IrVSi [P-62m]; r2SCAN meta-GGA; density of states within about 0.2 eV of the Fermi level 0.366 states/eV per atom; spin polarisation near the Fermi level 2.54 %; largest spin moment on one atom 1.633 μB
LaC<sub>2</sub> [C2/m], in the YC<sub>2</sub> lattice; DFT (PBEsol); density of states within about 0.2 eV of the Fermi level 0.222 states/eV per atom
Ta<sub>2</sub>HfGe<sub>2</sub> [P4/mbm]; rMS-RPBEl; density of states within about 0.2 eV of the Fermi level 0.262 states/eV per atom
AuBaO<sub>2</sub> [Cmmm]; MS2; density of states within about 0.2 eV of the Fermi level 0.407 states/eV per atom
RhZn2Ga [P21/m], -1% biaxial strain in the (001) plane; DFT (PBEsol); density of states within about 0.2 eV of the Fermi level 0.385 states/eV per atom; energy relative to the unstrained cell 2.480 meV/atom; mean in-plane stress, positive in tension -2.573 GPa
Ba2MgCd4Al3 [P-4m2]; optPBE-vdW; density of states within about 0.2 eV of the Fermi level 0.613 states/eV per atom
B<sub>4</sub>N<sub>3</sub>Sb [Amm2]; GFN1-xTB (tight binding); density of states within about 0.2 eV of the Fermi level 0.200 states/eV per atom
LaCu2Ga2 [P4/nmm]; r2SCAN meta-GGA; density of states within about 0.2 eV of the Fermi level 0.592 states/eV per atom
Ta2Mo2CN3 [P3m1], +1% uniaxial strain along [0001], other dimensions held; DFT (PBEsol); density of states within about 0.2 eV of the Fermi level 0.321 states/eV per atom; energy relative to the unstrained cell 2.518 meV/atom; uniaxial stress, positive in tension 7.994 GPa
CuPt<sub>8</sub> [I4/mmm], in the Rh<sub>8</sub>Cu lattice; DFT (PBEsol); density of states within about 0.2 eV of the Fermi level 1.084 states/eV per atom; shear modulus (Hill average) 129.4 GPa; Young's modulus (Hill average) 353.6 GPa; elastic constant C11 640.6 GPa; elastic constant C12 300.7 GPa; elastic constant C13 385.4 GPa
Zn<sub>3</sub>Ni<sub>2</sub>Nb<sub>2</sub> [C2/m], ε_[010] = +1%, uniaxial; r2SCAN meta-GGA; density of states within about 0.2 eV of the Fermi level 0.621 states/eV per atom; energy relative to the unstrained cell 0.525 meV/atom; uniaxial stress, positive in tension 1.332 GPa
GdO2 [Fm-3m]; r2SCAN meta-GGA; density of states within about 0.2 eV of the Fermi level 0.738 states/eV per atom; mean Fermi velocity 2.633 10⁵ m/s; spin polarisation near the Fermi level 100 %; largest spin moment on one atom 6.853 μB; energy relative to the C2/m structure 228.3 meV/atom
Al<sub>2</sub>RhRu<sub>2</sub>Nb [P4mm]; r2SCAN meta-GGA; density of states within about 0.2 eV of the Fermi level 0.450 states/eV per atom
BiLuY [P4/nmm]; v2-sregTM; density of states within about 0.2 eV of the Fermi level 0.787 states/eV per atom
Pd<sub>2</sub>YCaAs<sub>2</sub> [P-3m1]; r2SCAN meta-GGA; density of states within about 0.2 eV of the Fermi level 0.255 states/eV per atom
RhV<sub>3</sub>Hf<sub>2</sub> [R-3m]; r2SCAN meta-GGA; density of states within about 0.2 eV of the Fermi level 0.547 states/eV per atom; shear modulus (Hill average) 73.16 GPa; Young's modulus (Hill average) 193.8 GPa; elastic constant C11 263.6 GPa; elastic constant C12 126.4 GPa; elastic constant C13 146.4 GPa
rock-salt InTe, ε_[111] = -1.2%, uniaxial; AM05; density of states within about 0.2 eV of the Fermi level 0.470 states/eV per atom; mean Fermi velocity 9.845 10⁵ m/s; energy relative to the unstrained cell 0.457 meV/atom; uniaxial stress, positive in tension -0.450 GPa
Ga<sub>2</sub>Y<sub>2</sub>Se [R-3m], -3% isotropic strain within the (0001) plane; r2SCAN meta-GGA; density of states within about 0.2 eV of the Fermi level 0.204 states/eV per atom; energy relative to the unstrained cell 24.90 meV/atom; mean in-plane stress, positive in tension -6.120 GPa
CoRhV<sub>2</sub> [P4/mmm]; HISS; density of states within about 0.2 eV of the Fermi level 0.778 states/eV per atom; mean Fermi velocity 4.739 10⁵ m/s
Mn<sub>2</sub>Ti [Fd-3m], parallel spin configuration; SCAN+rVV10; density of states within about 0.2 eV of the Fermi level 0.726 states/eV per atom; spin polarisation near the Fermi level 20.49 %; largest spin moment on one atom 1.039 μB
Ni<sub>2</sub>Ge [P-62m]; rev-vdW-DF2; density of states within about 0.2 eV of the Fermi level 0.362 states/eV per atom
MgTi3N [Pm-3m]; HSE06 hybrid DFT; density of states within about 0.2 eV of the Fermi level 0.424 states/eV per atom
Ru<sub>2</sub>SrSiP [I4mm]; HSE06 hybrid DFT; density of states within about 0.2 eV of the Fermi level 0.348 states/eV per atom
MnCo4Pd [P3m1]; DFT-LDA; density of states within about 0.2 eV of the Fermi level 1.143 states/eV per atom; spin polarisation near the Fermi level -13.68 %; largest spin moment on one atom 1.714 μB